F atom elimination from ZrF3(NH2) upon gas-phase electron capture to leave the ZrF2(NH2)⁻ anion | r2SCAN-D4//ωB97X-D3(BJ) (remark: not checked against measurements) | 0 K thermochemical threshold energy 6.19 eV
first-order saddle point on the gas-phase ligand-exchange pathway from TiF4 + Si2H6 to TiHF3 + SiH3SiH2F, S = 0 pathway | ωB97X-D3(BJ) | forming Si–F bond length 1.86 Å | Mayer bond order of the forming Si-F bond 0.55
aq. reaction producing CH3COOH + Ge(OH)3(OSiH3) from CH3C(O)OOH + Ge(OH)3(SiH3), un-ionized molecules at 1 M in pure water, without explicit solvation | r2SCAN-D4/SMD//B3LYP-D4 (remark: checked against only a few measurements) | ΔG_rxn at 25 °C -430.7 kJ/mol
atomic carbon adsorbed as a layer on Ru(0001), A = 1.02 nm² | rev-vdW-DF2 | ΔE_f per adsorbate at 1.0 nm^-2 vs. CH4(g) and H2(g), mean 1.10 eV | ΔE_f per adsorbate at 3.9 nm^-2 vs. CH4(g) and H2(g), mean 1.25 eV | ΔE_f per adsorbate at 5.9 nm^-2 vs. CH4(g) and H2(g), mean 1.46 eV | ΔE_f per adsorbate at 7.9 nm^-2 vs. CH4(g) and H2(g), mean 1.67 eV | ΔE_f per adsorbate at 9.8 nm^-2 vs. CH4(g) and H2(g), mean 1.91 eV | ΔE_f per adsorbate at 11.8 nm^-2 vs. CH4(g) and H2(g), mean 2.15 eV
hydroxylated monoclinic HfO2(-111), with 2.3 terminal OH and 2.3 bridging OH per nm², Zr atom (in C6H18N3Zr; bonded to 3 N, and to 2 O of the surface) of the adsorbed product of the step O-H* + Zr(NMe2)4 → O-Zr(NMe2)3* + HNMe2, coverage 0.76 per nm² | HSE06 ΔSCF on r2SCAN+rVV10 geometries (remark: not checked against measurements; the product may have lower forms; less sure for a transition metal in a compound) | core-level Zr 3d5/2 binding-energy shift (relative to Zr bonded to 4 N in gaseous Zr(NMe2)4) 0.54 eV
melt-quenched amorphous InGaZnO4 (quench rate 270 K/ps), H atom (of a hydroxyl; nearest O at 0.983 and 1.79 Å; its O has Ga at 1.87 Å (which has 4 O), In at 2.26 Å (6 O)) at interstitial H (charge +1; as a hydroxyl; nearest metals Ga at 2.4 Å, Ga at 2.6 Å, In at 2.7 Å, In at 2.8 Å and Ga at 2.9 Å) | LAK on r2SCAN geometries (remark: such values missed their lab check, which had only other elements; a learned potential made the glass) | ²H NMR quadrupolar coupling parameter C_Q 0.233 MHz | electric-field-gradient (EFG) asymmetry η 0.07
otherwise H-terminated Si(001)-2×1, band of the twist of BH2 bonded to Ge and Si (mixed with the wag of H bonded to B and Si; one mode per cell) at the reacting site after the step B2H6(g) → BH3* + BH3(g) (at the two atoms of one dimer (bare Si and bare Ge)), simulation cell of 2.4 nm² | r2SCAN+rVV10 (remark: not checked against measurements; this method's intensities are noisy on Si and Ge, and weak ones by twofold or more; the product may have lower forms) | IR intensity per cell with the field normal to the surface 0.0 km/mol
reaction Mo(CH2CHCH2)Cp(CO)2* + O* → Mo(cyclo[CCHCHCHCH])(CH2CHCH2)(CO)2* + OH* on Mo(321) | r2SCAN+rVV10//rev-vdW-DF2 (remark: the same calculation in rev-vdW-DF2 missed its lab check; the barrier may be far too high, as the path may not begin at the reactant's lowest pose) | activation barrier from reactants adsorbed at infinite separation 3.29 eV
O_i in a-In-Ga-Zn-O (In:Ga:Zn = 5:1:6), charge -2, as an oxide ion, with O bonded to Ga at 1.92 Å, Zn at 1.98 Å, In at 2.16 Å | r2SCAN (remark: a learned potential made the glass) | highest local vibrational mode frequency of the defect (harmonic, frozen host) 541 cm^-1 | Bader charge on that O atom -1.30 e
the reaction AlHCl* → AlCl* + H* on Cu(111) | rev-vdW-DF2 | d_TS(Al-H), breaking bond 1.93 Å | imaginary frequency of the transition state (magnitude, rigid slab) 223 cm^-1 | net Bader charge on the adsorbate in the activated complex 0.55 e | ZPE difference between transition state and initial state -0.04 eV
layered hexagonal GaN alloyed with Sc (20.8% of the cation sublattice), flat layers imposed, no applied stress, one SQS realization with cell contents Ga38Sc10N48 | r2SCAN+rVV10 (remark: not checked against measurements) | ΔE relative to wurtzite 303.8 meV per formula unit
ligand substitution reaction [Mo(H2O)6]³⁺ + NH2OH → [Mo(NH2OH)(H2O)5]³⁺ + H2O in water, ligand, in any protonation state: hydroxylamine | PBE0-D3(BJ)/SMD//B3LYP-D4 with no outer waters (remark: the same calculation in ωB97M-V/SMD missed its lab check; the method's mean absolute error on like measurements is 8.8 log units) | log10 of the association constant at 25 °C 7.4
splitting of Zr(OH)2F-OZr(OH)3 (ZrO2 model cluster) at the Zr–O bond by H2O2 (its O–O bond remaining unbroken) under aqueous conditions, plus 3 explicit H2O, etchant conc. 1 M, route beginning with attachment of the incoming group to the metal | ωB97M-V/SMD//B3LYP-D4 (remark: this method missed its lab check; includes the metal's uptake of water; the metal may hold too few waters; forms with a further bridge, which can be much lower, were left out) | electronic energy of the reactant complex relative to the isolated reactants -129.1 kJ/mol | electronic energy of INT1 (scissile bond intact, new group other than water bound to the metal) relative to the isolated reactants -129.3 kJ/mol | relative electronic energy of TS2 (H transfer, separated reactants as zero) -119.1 kJ/mol | electronic energy of the second intermediate (bond intact, new non-water ligand on the metal) relative to separated reactants -167.5 kJ/mol | electronic energy of the zirconium–oxygen bond cleavage transition state (TS3) referenced to the infinitely separated reactants -84.7 kJ/mol | relative electronic energy of the product complex (separated reactants set to zero) -129.6 kJ/mol
imidazole adsorbed on bare RuO2(110), molecular adsorbate, areal density 0.85 nm⁻² | r2SCAN+rVV10 (remark: the slab's magnetism is unchecked; the slab's magnetism is probably much exaggerated) | deformation energy of the substrate 0.12 eV | E_def(adsorbate) 0.06 eV | interaction energy of adsorbate and substrate frozen in their adsorbed geometries -2.40 eV | nonlocal dispersion contribution to the adsorption energy -0.37 eV
gaseous nHexNH2, name: hexylamine | CCSD(T)//ωB97X-D3(BJ) | vertical ionization energy 9.45 eV | adiabatic ionization energy 8.61 eV
gas-phase reaction Sb(OSiMe3)3 → Sb(OSiMe3)2 + OSiMe3 | a collision-limit estimate on PBE0-D3(BJ) (remark: not checked against measurements) | log10 of an upper bound on the high-pressure rate constant in s⁻¹ at 200 °C -21.8 | log10 of an upper bound on the high-pressure rate constant in s⁻¹ at 300 °C -14.3 | log10 of an upper bound on the high-pressure rate constant in s⁻¹ at 400 °C -9.0
α-cristobalite SiO2(101) with 4.9 single silanols per nm², C atom (in a molecule with no bond to the surface; bonded to H and 2 C; one of 3 alike) of intact adsorbed pyridine, coverage 0.61 per nm² | r2SCAN ΔSCF on r2SCAN+rVV10 geometries (remark: its lab check passed, but had no case like this) | carbon 1s ionisation energy referred to the adsorbate-free surface's vacuum level after calibration against a single measured line 290.79 eV
N dangling bond (backed by three Ga) with Se in place of the N near the interface of Al2O3 on GaN(0001), 1.3 Å from the Al2O3/N-face GaN(000-1) interface (interface 2), on the GaN side | HSE06 (remark: one site in one model) | net spin moment of the cell at charge 0 0.00 Bohr magnetons | Se–Ga bond length, the shortest bond of the Se atom, in charge state 0 2.351 Å | partial charge of the selenium atom from intrinsic atomic orbitals, charge state 0 -0.05 e
Si–N bond cleavage in the silicon nitride cluster model SiF3-NHSiH3 by two HF molecules in aqueous solution, microsolvated by 3 additional H2O, c(preassociated etchant) = 1 mol/L, associative path | LC-ωPBE-D3(BJ)/SMD//B3LYP-D4 (remark: this method missed its lab check) | relative Gibbs energy of the post-reaction complex (25 °C, separated reactants as zero) -67.4 kJ/mol
cell of 8 TiO2 units in the α-PbO2 structure with 1 Ti exchanged for La and 1 O for F, lowest in energy of the arrangements tried, cell shape and volume relaxed | r2SCAN+rVV10 (remark: this method missed its lab check; the rutile cell is partly reconstructed; the α-PbO2-type cell is partly reconstructed; these methods wrongly put other TiO2 phases below rutile; the α-PbO2-type cell's phonons weren't tested) | E − E_rutile -48.6 meV per formula unit
the reaction 2 Ni(dmap)2(g) + 2 Si2Cl6(g) → Ni2Si(s) + 4 CH3N(CH3)CH2C(CH3)O(g) + 3 SiCl4(g) + 2 H2(g), dmap: 1-dimethylamino-2-propoxide | rev-vdW-DF2 (remark: this method missed its lab check, putting depositions too far uphill) | electronic reaction energy ΔE_r 0.25 eV | ΔG at 200 °C with each gas at 1 bar -4.78 eV | ΔG at 300 °C with each gas at 1 bar -5.67 eV | ΔG at 400 °C with each gas at 1 bar -6.56 eV
the first transition state in the aqueous cleavage of the Si-Si bond of Si(SiH3)(OH)2-SiH3 (a cluster model of silicon) by HF with H3O⁺, 3 further explicit waters, etchant at 1 mol/L, its parts already together, associative path; at this point: Si-F forms and H transfer | ωB97M-V/SMD//B3LYP-D4 | Wiberg bond order (WBO) of the silicon–silicon bond to the leaving group 0.87 | IAO-derived charge of the silicon center 1.12 e | IAO charge q(Si) of the leaving atom 0.25 e | WBI(Si–F, forming) 0.22
single gas-phase pair of neutral Cr and In atoms, zero of energy at infinitely separated atoms, lowest electronic state obtained | scalar-relativistic CCSD(T) (remark: not checked against measurements) | interaction energy ΔE_int at 0.7 Å 592.9 eV | interaction energy ΔE_int at 0.8 Å 358.0 eV | interaction energy ΔE_int at 0.9 Å 228.2 eV | interaction energy ΔE_int at 1 Å 150.9 eV | interaction energy ΔE_int at 1.1 Å 101.6 eV | interaction energy ΔE_int at 1.4 Å 31.13 eV
β-Si3N4, interstitial Fe atom, total magnetization (μB): 3 for q = -1, 2 for q = -2, metastable minimum for q = -1 | r2SCAN (remark: a lower electronic state was found; such barriers missed their lab check, and real ones can be far lower) | classical electron capture barrier at charge -1 from the configuration coordinate diagram 0.03 eV | Marcus barrier for electron capture in charge state -1 0.01 eV | nonradiative hole capture barrier in the Marcus approximation, charge state -2 before capture 0.69 eV
sinoite (Si2N2O), Al–vacancy complex (Al_Si–V_O), charge +1, atom: Si with 3 N at 1.65 Å, 2.2 Å from the defect | PBEsol ΔSCF on r2SCAN geometries (remark: such values missed their lab check; the frozen core may make Si's shifts 10 to 20% too large) | Si 2p XPS chemical shift relative to the defect-free host 1.21 eV
gas-phase reaction PCl2(NCO) → PCl2 + NCO | CCSD(T)//PBE0-D3(BJ) (remark: not checked against measurements) | DH_298 (bond dissociation enthalpy) 342.7 kJ/mol
otherwise H-covered Si(001)-2×1, with one P atom just under the site, reaction Si2H6(g) → SiH3* + SiH3* (dissociative adsorption) at the two atoms of one dimer (bare Si and bare Si), 2.36 nm² cell | rev-vdW-DF2//r2SCAN+rVV10 (remark: not checked against measurements) | precursor-state adsorption energy before reaction (negative = bound) -0.44 eV | energy change on going from the separated reactants to the product -1.64 eV
one Ti atom on free-standing monolayer 1H-WS2 with O in place of one S of the upper face, where it lands from above, in a periodic sheet of 81 atoms | r2SCAN+rVV10 | top filled electronic level, measured from the vacuum level on the side where the atom sits -4.40 eV | LUMO level, with the atom-side vacuum level as zero -3.76 eV
O interstitial near the amorphous Al2O3/amorphous InGaZnO4 interface, 5.3 Å into the amorphous InGaZnO4 from interface 2, bonded to 1 Ga + 1 O + 1 Zn at charge +2, bonded to 1 Ga + 2 In at charge -2 | HSE06 (remark: one site in one model; the defect moves or rebonds away from this site; its depth differs with its charge; this method missed its lab check) | defect level (+2/+1) above E_V of a-InGaZnO4 1.06 eV | energy from the +2/+1 transition level up to the amorphous InGaZnO4 CBM 1.56 eV | defect level (+2/+1) above E_V of a-Al2O3 0.99 eV | energy from the +2/+1 transition level up to the amorphous Al2O3 CBM 4.45 eV
antipolar orthorhombic (Pbca) HfO2 with Te on 6.25% of the cation sites, stress-free, one quasi-random Hf30Te2O64 cell | r2SCAN (remark: not checked against measurements) | ΔE vs. Pca2_1 -3.7 meV per formula unit
hydroxylated wurtzite ZnO(0001), with 5.6 bridging OH per nm², reaction O-H* + Hf(NMe2)4 → O-Hf(NMe2)3* + HNMe2 (first ligand exchange), 1.08 nm² cell | r2SCAN+rVV10 (remark: the polar slab has an unscreened field) | d(H–N) at the TS (bond formed) 1.38 Å | d(Hf–O) at the TS (bond formed) 2.09 Å | TS bond length of the O–H bond that is cleaved 1.16 Å | TS bond length of the Hf–N bond that is cleaved 2.32 Å | lower bound on the magnitude of the imaginary frequency at the transition state 900 cm^-1
cubic Al3Sc (Pm-3m), interstitial H atom, p(H2) = 1 bar, compound formation neglected | PBEsol on rescaled r2SCAN geometries (remark: not checked against measurements) | common logarithm of the equilibrium H-to-host atom ratio in solid solution at 100 °C -10.1 | common logarithm of the equilibrium H-to-host atom ratio in solid solution at 400 °C -6.9 | common logarithm of the equilibrium H-to-host atom ratio in solid solution at 800 °C -5.3